First-principles data

K2NaGaP2 (Ibam, No. 72), -3% uniaxial deformation along [010]
functional: GGA-PBE
remark: doubtful
hole mass (harmonic mean over directions): 2.200 m_e

Eu3Ru6Al2 (Im-3m, No. 229)
functional: PBE+U
lattice constant a: 9.336 Å

GdScSb4 (Amm2, No. 38)
functional: LDA (VWN)
net magnetic moment: 1.14 μB per atom

Au4Cu (R-3m, No. 166)
functional: EAM (force field)
volume: 16.1 Å³ per atom

HfCo2PdSi4 (Pm, No. 6)
functional: GGA-PBE
density of states within about 0.2 eV of the Fermi level: 0.452 states/eV per atom

rutile magnesium fluoride, at p = 5 GPa
functional: r²SCAN
melting point: 1773 K
lab value: MgF2 (P42/mnm) at ambient pressure: melting point = 1265 °C

WMo3Te8 (Imm2, No. 44), +1.2% uniaxial deformation along [010]
functional: LDA
remark: doubtful
hole mass (harmonic mean over directions): 1.457 m_e

MnFe2Pt3Ni6 (Pmm2, No. 25), shear strain of +4.5% between the [001] and [100] directions
functional: GGA-PBEsol
net magnetic moment: 1.21 μB per atom